[r²SCAN] Sc2Zn2Al intermetallic (P4/mbm): unscreened plasma energy of free electrons = 4.23 eV, least unscreened plasma energy over polarisations = 3.75 eV, lowest plasmon = 13.99 eV, plasmonic quality −ε1/ε2 at 633 nm = 0.26, sunlight absorbed by an opaque piece = 38 %, daylight through a 10 nm film = 28 %
[r²SCAN] ScAg3Al2 intermetallic (P63/mmc): unscreened plasma energy of free electrons = 4.51 eV, least unscreened plasma energy over polarisations = 4.14 eV, lowest plasmon = 11.75 eV, plasmonic quality −ε1/ε2 at 633 nm = 0.24, sunlight absorbed by an opaque piece = 37 %, daylight through a 10 nm film = 32 %
[r²SCAN] CaPdIn4 intermetallic (Pmma): unscreened plasma energy of free electrons = 4.49 eV, least unscreened plasma energy over polarisations = 4.06 eV, lowest plasmon = 11.95 eV, plasmonic quality −ε1/ε2 at 633 nm = 0.66, sunlight absorbed by an opaque piece = 31 %, daylight through a 10 nm film = 17 %
[r²SCAN] AsGe3S2Y6 (C2/m): unscreened plasma energy of free electrons = 2.60 eV, least unscreened plasma energy over polarisations = 1.95 eV, lowest plasmon = 15.96 eV, sunlight absorbed by an opaque piece = 59 %, daylight through a 10 nm film = 47 %, width of hyperbolic range = 0.00 eV
[r²SCAN] ZnSc4N3 (zinc scandium nitride) (P63/mmc): unscreened plasma energy of free electrons = 3.05 eV, least unscreened plasma energy over polarisations = 1.25 eV, lowest plasmon = 1.92 eV, width of clear window above plasmon = 0.00 eV, plasmonic quality −ε1/ε2 at 633 nm = 0.07, sunlight absorbed by an opaque piece = 52 %
[r²SCAN+rVV10] Sb2Se (C2/m): unscreened plasma energy of free electrons = 5.77 eV, least unscreened plasma energy over polarisations = 3.97 eV, lowest plasmon = 6.81 eV, plasmonic quality −ε1/ε2 at 633 nm = 0.17, sunlight absorbed by an opaque piece = 35 %, daylight through a 10 nm film = 21 %
[r²SCAN] Ge2La3Si2 (C2/m): unscreened plasma energy of free electrons = 2.98 eV, least unscreened plasma energy over polarisations = 2.41 eV, lowest plasmon = 13.86 eV, sunlight absorbed by an opaque piece = 49 %, daylight through a 10 nm film = 27 %, width of hyperbolic range = 0.00 eV
[r²SCAN] Ti2Ta4Nb intermetallic (P-1): unscreened plasma energy of free electrons = 4.62 eV, least unscreened plasma energy over polarisations = 4.47 eV, lowest plasmon = 20.38 eV, plasmonic quality −ε1/ε2 at 633 nm = 0.37, sunlight absorbed by an opaque piece = 34 %, daylight through a 10 nm film = 31 %
[r²SCAN] Co8NiS8 pentlandite: unscreened plasma energy of free electrons = 2.30 eV, lowest plasmon = 4.44 eV, width of clear window above plasmon = 0.00 eV, sunlight absorbed by an opaque piece = 40 %, daylight through a 10 nm film = 18 %, mean interband ε2 from 800 to 2500 nm = 41
[r²SCAN] AsCoNdO (P4/nmm): unscreened plasma energy of free electrons = 3.38 eV, least unscreened plasma energy over polarisations = 0.52 eV, lowest plasmon = 15.15 eV, sunlight absorbed by an opaque piece = 62 %, daylight through a 10 nm film = 46 %, width of hyperbolic range = 0.54 eV
[r²SCAN] BaScPd2Ga2 (P-3m1): unscreened plasma energy of free electrons = 3.82 eV, least unscreened plasma energy over polarisations = 2.30 eV, lowest plasmon = 11.32 eV, plasmonic quality −ε1/ε2 at 633 nm = 0.08, sunlight absorbed by an opaque piece = 42 %, daylight through a 10 nm film = 35 %
[r²SCAN] Sr2Au6Si3 (strontium gold silicide) (P-62m): unscreened plasma energy of free electrons = 4.21 eV, least unscreened plasma energy over polarisations = 3.55 eV, lowest plasmon = 12.47 eV, plasmonic quality −ε1/ε2 at 633 nm = 0.33, sunlight absorbed by an opaque piece = 40 %, daylight through a 10 nm film = 31 %